Calculated properties

Calculations on a surface O atom (bonded to 3 Ti; accepting an H bond from O; 0.1 Å below the adsorbate-free surface's top heavy atom) beside reacted AlMe2(OiPr) (turned into C5H14AlO (with H from the slab, on O)) on O/TiN(111) (1 ML in bulk-continuation N sites, 1/3 of the O present as OH) (areal coverage of 1.08 per square nanometer) with r²SCAN+rVV10 (remark: an idealized termination; other products may be lower) yield a shortest bond length O-Ti of 2.01 Å, a longest bond length O-Ti of 2.03 Å and a hydrogen-bond length from H to its acceptor (accepted from O) of 1.43 Å.